DFT results

| formula | symmetry | theory | result |
|---|---|---|---|
| Cu₃TaSSe₃ | R3m | PET-OMat-S+D3(BJ) (machine-learned potential) | elastic stiffness constant C44 29.01 GPa; VRH Poisson's ratio 0.254; polycrystalline longitudinal sound velocity 3.490 km/s; S-wave velocity of the polycrystalline material 2.003 km/s; Debye temperature ΘD from the average sound velocity 239.9 K |
| V₃PtS₇Te | R3m | SevenNet-0 (machine-learned potential) | elastic stiffness constant C44 19.11 GPa; highest Γ-point phonon frequency of the simulation cell 385.4 cm^-1; VRH Poisson's ratio 0.328; polycrystalline longitudinal sound velocity 3.552 km/s; S-wave velocity of the polycrystalline material 1.798 km/s; Debye temperature ΘD from the average sound velocity 223.1 K |
| Mg4IrPtSi2 | P-6m2 | PET-OMat-S (machine-learned potential) | elastic stiffness constant C44 65.51 GPa; VRH Poisson's ratio 0.223; polycrystalline longitudinal sound velocity 5.380 km/s; S-wave velocity of the polycrystalline material 3.213 km/s; Debye temperature ΘD from the average sound velocity 411.3 K |
| YGa₃Al₂ | P3̄m1 | MACE-MPA-0 (machine-learned potential) | elastic stiffness constant C44 26.51 GPa; VRH Poisson's ratio 0.359; polycrystalline longitudinal sound velocity 4.517 km/s; S-wave velocity of the polycrystalline material 2.121 km/s; Debye temperature ΘD from the average sound velocity 265.8 K |